First-principles data

SrMgP2O7 in P21/c | HSE06 hybrid DFT | calculated least direct gap: 7.39 eV | calculated band gap with spin-orbit coupling: 7.39 eV